{"compound": "Pd3Sb", "space_group": "Cmcm", "method": "DFT-PBEsol", "ΔEf [eV per atom]": -0.4}
{"compound": "Cl1 I3 Pt1", "space_group": "Pc", "method": "r²SCAN+rVV10", "ΔEf [eV per atom]": -0.3}
{"compound": "Ca3 Ga2 Sn2", "space_group": "Immm", "method": "DFT-r2SCAN", "ΔEf [eV per atom]": -0.7}
{"compound": "Fe3 Pt1", "space_group": "Pm-3n", "method": "DFT-r2SCAN", "ΔEf [eV per atom]": -0.2}
{"compound": "Cs2NaAlBi2", "space_group": "Ibam", "method": "DFT-PBE", "ΔEf [eV per atom]": -0.4}
{"compound": "Cl1 H5 Y2", "space_group": "R3m", "method": "r²SCAN+D4", "ΔEf [eV per atom]": -1.0}
{"compound": "Co3 H4 Mn2 O10", "space_group": "Cm", "method": "r²SCAN+rVV10", "ΔEf [eV per atom]": -1.5}
{"compound": "Co1 Sb1 Te1", "space_group": "P21/c", "method": "r²SCAN+rVV10", "ΔEf [eV per atom]": -0.2}